HCHO on Ru(10-11) | rev-vdW-DF2 | d_min(C–Ru), adsorbate C to surface Ru: 2.14 Å | d_min(H–Ru), adsorbate H to surface Ru: 1.91 Å | d_min(O–Ru), adsorbate O to surface Ru: 2.09 Å | largest C-H bond length inside the adsorbate: 1.19 Å | length of the C–O bond in the adsorbed state: 1.41 Å